Computed values

Task: estimate the DFT (r2SCAN) result for Al2PSb (space group P-4m2) (+2% (110) biaxial strain).
Answer: strain normal to the (110) plane -1.935 %